Computed values

Q: What does ωB97X-D3(BJ) give for gaseous TaCl4(NHMe)⁺ (doublet, cation of: tetrachloro(methylamido)tantalum)?
A: The zero-point energy is 1.591 eV.

Task: estimate the ωB97X-D3(BJ) result for gaseous Al(AsH3) (name: (arsine)aluminium).
Answer: zero-point energy 0.635 eV, lowest harmonic wavenumber 166 cm-1 and highest harmonic wavenumber 2302 cm-1

Task: estimate the ωB97X-D3(BJ) result for gaseous As4 (name: tetraarsenic).
Answer: zero-point energy 0.109 eV

Task: estimate the ωB97X-D3(BJ) result for gaseous AlH3 (name: aluminium trihydride).
Answer: zero-point energy 0.508 eV

Q: What does ωB97X-D3(BJ) give for gaseous GeHMeCl2 (name: dichloro(methyl)germane)?
A: The zero-point energy is 1.309 eV, the lowest harmonic wavenumber is 131 cm-1 and the highest harmonic wavenumber is 3181 cm-1.

Task: estimate the ωB97X-D3(BJ) result for gaseous Ga(OEt)2 (name: diethoxogallium).
Answer: zero-point energy 3.827 eV

Q: What does ωB97X-D3(BJ) give for gaseous HfCp2 (name: bis(cyclopentadienyl)hafnium) (remark: a ground state's spin is unsure)?
A: The zero-point energy is 4.577 eV.

Task: estimate the ωB97X-D3(BJ) result for gaseous TiCl3(OiPr) (name: trichloro(isopropoxo)titanium).
Answer: zero-point energy 2.817 eV